First-principles data

Task: estimate the r2SCAN + spin-orbit coupling result for holes in As2Ba4S (space group I-42d).
Answer: peak thermoelectric power factor per relaxation time at room temperature 11 ×10¹⁰ W/(m K² s), peak thermoelectric power factor per relaxation time at 600 K 16 ×10¹⁰ W/(m K² s) and peak thermoelectric power factor per relaxation time at 900 K 16 ×10¹⁰ W/(m K² s)

Q: What does r2SCAN + spin-orbit coupling give for holes in B3KO9Sr4 (space group Ama2) (remark: The holes are so heavy that they may hop rather than move in bands, which the calculation assumes)?
A: The peak thermoelectric power factor per relaxation time at room temperature is 4.2 ×10¹⁰ W/(m K² s), the peak thermoelectric power factor per relaxation time at 600 K is 3.5 ×10¹⁰ W/(m K² s) and the peak thermoelectric power factor per relaxation time at 900 K is 3.1 ×10¹⁰ W/(m K² s).